GGA-PBEsol predicts that Ba<sub>2</sub>CaAs<sub>2</sub> (space group Cmc2<sub>1</sub>) has a hole mass (harmonic mean over directions) of 0.455 m_e.
r²SCAN predicts that Sc<sub>2</sub>BiAlO<sub>6</sub> (space group P-6m2) has a hole mass (harmonic mean over directions) of 0.896 m_e.